According to derived from the RPA on formation and cohesion (on PBEsol's orbitals), D022-Ga3Ti has a RPA formation energy of the compound per Ga atom of -0.54 eV.